Calculated properties

At the GW (G0W0@r2SCAN) level, strontium thiogallate (SrGa2S4) (space group Cccm) shows a calculated VBM–CBM gap of 4.59 eV. In experiments on SrGa2S4 (orthorhombic, Fddd), the band gap is 4.4 eV.
At the r2SCAN meta-GGA level, Nb13V3 (space group Amm2) shows a shortest Nb–V distance of 2.78 angstrom.